Computed values

PBEsol on HSE06 geometries gives interstitial Mn in diamond cubic Si (space group Fd-3m) (charge +2, spin 5/2, about Td symmetry, nucleus: Si with 4 Si at 2.35 to 2.36 Å, 4.54 Å from the atom with the most spin, mean of 12 alike) (remark: the isotropic part lacks core polarization) a ²⁹Si a_iso of -1.40 MHz and a ²⁹Si dipolar hyperfine coupling T (A∥ = a_iso + 2T) of -0.23 MHz.

PBEsol on HSE06 geometries predicts that oxygen substituting for carbon in 3C-SiC (3C polytype, charge +1, spin 1/2, about Td symmetry, nucleus: Si with 4 C at 1.87 to 1.89 Å, 3.09 Å from the atom with the most spin, mean of 12 alike) (remark: the cell is far too small for this state; the isotropic part lacks core polarization) has a ²⁹Si a_iso of -0.64 MHz and a ²⁹Si dipolar hyperfine coupling T (A∥ = a_iso + 2T) of -0.63 MHz.

PBEsol on HSE06 geometries gives fluorine substituting for oxygen complexed with phosphorus substituting for silicon in alpha-quartz SiO2 (charge +1, spin 1/2, about C1 symmetry, nucleus: Si with 4 O at 1.59 to 1.68 Å, 2.97 Å from the atom with the most spin, mean of 2 alike) (remark: this charge is never the stable one; the isotropic part lacks core polarization) a ²⁹Si a_iso of 2.28 MHz and a ²⁹Si dipolar hyperfine coupling T (A∥ = a_iso + 2T) of 0.37 MHz.

PBEsol on HSE06 geometries predicts that titanium in an interstitial position in beta-Si3N4 (charge +1, spin 3/2, about S6 symmetry, nucleus: Si with 4 N at 1.72 to 1.76 Å, 3.47 Å from the atom with the most spin, mean of 6 alike) (remark: the isotropic part lacks core polarization) has a ²⁹Si a_iso of -8.00 MHz and a ²⁹Si dipolar hyperfine coupling T (A∥ = a_iso + 2T) of -0.34 MHz.

PBEsol on HSE06 geometries gives carbon substituting for silicon complexed with a missing silicon atom in zinc blende Si0.5Ge0.5 (an ordered alloy, charge +1, spin 1/2, about Cs symmetry, nucleus: Si with 4 Ge at 2.39 to 2.44 Å, 5.63 Å from the atom with the most spin) (remark: sensitive to the k-mesh; the isotropic part lacks core polarization) a ²⁹Si a_iso of -14.2 MHz and a ²⁹Si dipolar hyperfine coupling T (A∥ = a_iso + 2T) of -2.26 MHz.